Crystal & Space group & System & Theory & Remark & Result \\
\hline
Ca- and Ta-codoped o-Hf$_{0.5}$Zr$_{0.5}$O$_2$ (Pca2₁), Ca at 3.12% and Ta at 6.25% of the cation sublattice & - & stress-free, one quasi-random Zr15Hf14Ta2CaO64 cell, uniform polarization reversal through the tetragonal structure & r2SCAN+rVV10 & this method missed its lab check; real films switch at far lower fields & intrinsic coercive field from the path's steepest slope (forward) 13.3 MV/cm; intrinsic coercive field from the path's steepest slope (backward) 13.7 MV/cm \\
gaseous tBuBr & - & name: tert-butyl bromide & binary-encounter-Bethe (BEB) theory on G0W0 levels//ωB97X-D3(BJ) & this method missed its lab check & peak total electron-impact ionization cross section 16.0 Å² \\
Rh in place of one Ti atom in the top plane of the Ti(0001) surface & - & - & r2SCAN+rVV10 on rescaled rev-vdW-DF2 geometries & the same calculation in rev-vdW-DF2 missed its lab check on pure metals; magnetic, but relaxed without spin & substitution energy (Rh taken from solid Rh, Ti returned to solid Ti) -1.63 eV; segregation energy (from the like site 4.5 Å deep, negative if this site is favored) -0.59 eV \\
gaseous MoF2Cl3 & - & name: trichlorodifluoromolybdenum & G0W0@ωB97X-D3(BJ)//ωB97X-D3(BJ) & not checked against measurements & binding energy of occupied level 13 (counted from the highest, with levels of like energy grouped) 16.5 eV; binding energy of occupied level 14 (counted from the highest, with levels of like energy grouped) 17.2 eV; binding energy of occupied level 15 (counted from the highest, with levels of like energy grouped) 17.6 eV; binding energy of occupied level 16 (counted from the highest, with levels of like energy grouped) 18.3 eV; binding energy of occupied level 17 (counted from the highest, with levels of like energy grouped) 25.1 eV; binding energy of occupied level 18 (counted from the highest, with levels of like energy grouped) 26.0 eV \\
AlN:Ga,Lu (8.33 and 8.33 cat%, respectively), layered hexagonal structure with the layers fixed flat & - & stress-free, one quasi-random Al40Ga4Lu4N48 cell & r²SCAN & not checked against measurements & lattice constant a 3.350 Å; lattice constant c 4.251 Å \\
clean Co(0001) single-crystal surface & - & ordered monolayer of the alcohol C18H38O (R-OH → RO* + ½ H2, R = octadecyl), 3.81 molecules per nm², 1 per cell & r2SCAN+rVV10 on rev-vdW-DF2 geometries & not checked against measurements; uncertain by about 0.2 μB & change in the ferromagnetic slab's spin moment on coating 0.4 μB per molecule \\
NTi$_2$ & P4$_2$/mnm & Pd on the Ti site (Pd$_{Ti}$), rich limits set by the pure elements or spontaneous vacancies, ignoring other compounds & optB86b-vdW on r2SCAN geometries & not checked against measurements & solution energy (Ti-rich, Pd from bulk Pd) 2.74 eV; solution energy (N-rich, Pd from bulk Pd) 0.56 eV \\
SiTi & Pnma & neutral Si-site vacancy (V$_{Si}$) & RPBE on r2SCAN geometries & not checked against measurements & formation energy (against bulk Si) 2.55 eV \\
β-Si$_3$N$_4$(0001) with 6.0 NH$_2$/nm² and 6.0 NH/nm² & - & band of the rock of NH2 bonded to Si (2 modes per cell) at the reacting site after the step N-H* + Mo(NtBu)2(NMe2)2 → N-Mo(NtBu)2(NMe2)* + HNMe2, 1.5 nm² cell & rev-vdW-DF2 & such values missed their lab check in r2SCAN+rVV10; the product may have lower forms & harmonic wavenumber (intensity-weighted mean) 885 cm-1 \\
MoS2 & - & recoiling Mo atom, 2H polytype, bonded to 6 S, 150-atom cell at 0 K, at r2SCAN+rVV10's lattice, kicked along [-0.32 1 -0.68 -0.47], 16° from pointing at a bonded neighbour, on a line that passes 0.7 Å from the S atom 2.3 Å ahead, one trajectory after a recoil of 22.6 eV & HSE06 on r2SCAN geometries & not checked against measurements & energy stored in the relaxed damage 6.06 eV \\
ordered inverse spinel O$_4$SnZn$_2$ & P4$_1$22 & Ar interstitial (Ar$_{i}$) & HSE & the guest may have taken a host atom's site; this charge state isn't settled & distance from the Ar atom to its nearest neighbour, Zn (charge +3) 2.58 Å \\
(2×1) Ge(100) with Cl on every dimer atom, one each & - & etch step Br(g) → Br (on the site's own Ge), with none of the surface's bonds parted (the first reaction of Br• near the Ge-Ge dimer bond of (*Ge)2(*GeCl)GeCl), 1.28 nm² cell & HSE06-D3(BJ)//r2SCAN+rVV10 & this method missed its lab check on barriers; a barrierless path may exist; another bond may react more easily; its electronic state is in doubt; semilocal DFT tends to lower or remove radicals' barriers; the etchant has already bound at the start; the saddle may be that of another motion & activation barrier (from the start of the path) 0.17 eV \\